crystal; space group; case; method; remark; surface formation energy [J m-2]; measured
hexagonal SiC; P63/mmc; (10-10) surface, film thickness 7.4 Å; DFT (PBE); doubtful: it includes the strain energy of another functional's geometry; 2.95; SiC (hexagonal, P63mc): mean surface energy = 3 J/m²
rock-salt TiN; -; (001) surface, film thickness 10.6 Å; PW91; doubtful: it includes the strain energy of another functional's geometry; 1.28; -